Compound & Space group & System & Theory & Result \\
\hline
TaMoS3Se & P3m1 & As-on-Se substitution (As_Se) (next to 3 Ta), site fraction 1/6 & rVV10 & electronic density of states near the Fermi level (within about 0.4 eV) 0.405 states/eV per atom \\
BaNb5O8 & P4/m & neutral Nb vacancy (V_Nb) (4-fold site), calculated in a cell of 28 atoms & GGA-PBEsol & electronic density of states near the Fermi level (within about 0.4 eV) 0.246 states/eV per atom \\
V2TaMoS8 & P-6m2 & - & rVV10 & electronic density of states near the Fermi level (within about 0.4 eV) 0.390 states/eV per atom; spin polarization around the Fermi energy -25.31 %; largest single-site spin moment (m_max) 0.825 μ_B \\
Hf4AlC2Se & P-6m2 & Te-on-Se substitution (Te_Se), site fraction 1/4 & AM05 & electronic density of states near the Fermi level (within about 0.4 eV) 0.251 states/eV per atom \\
Ti3Ru2Cu & P4/mmm & - & SOGGA & electronic density of states near the Fermi level (within about 0.4 eV) 0.673 states/eV per atom \\
tantalum digermanide (TaGe2) & P3_212 & Li-on-Ge substitution (Li_Ge), site fraction 1/18 & SOGGA & electronic density of states near the Fermi level (within about 0.4 eV) 0.302 states/eV per atom \\
η-manganese(II) nitride & I4/mmm & As-on-Mn substitution (As_Mn) (5-fold site), site fraction 1/24 & r2SCAN+rVV10 & electronic density of states near the Fermi level (within about 0.4 eV) 0.329 states/eV per atom; spin polarization around the Fermi energy 10.79 %; net spin magnetic moment per cell 3.788 μ_B; largest single-site spin moment (m_max) 3.602 μ_B \\
palladium phosphide sulfide (PdPS) & P2_13 & neutral P interstitial (P_i), calculated in a cell of 24 atoms & r²SCAN & electronic density of states near the Fermi level (within about 0.4 eV) 0.406 states/eV per atom \\
titanium monoxide (TiO) & P-62m & Pb-on-Ti substitution (Pb_Ti) (3-fold site), site fraction 1/18 & r2SCAN+SOC & electronic density of states near the Fermi level (within about 0.4 eV) 0.209 states/eV per atom \\
BaInO3 & Pm-3m & Cd-on-In substitution (Cd_In), site fraction 1/7 & GGA-PBEsol & electronic density of states near the Fermi level (within about 0.4 eV) 0.829 states/eV per atom \\
La2VPt3Si4 & P-4m2 & - & r2SCAN+rVV10 & electronic density of states near the Fermi level (within about 0.4 eV) 0.468 states/eV per atom; spin polarization around the Fermi energy 7.08 %; largest single-site spin moment (m_max) 2.063 μ_B \\
BaPtAl2 & R3m & neutral Ba vacancy (V_Ba), calculated in a cell of 32 atoms & r2SCAN+SOC & electronic density of states near the Fermi level (within about 0.4 eV) 0.533 states/eV per atom \\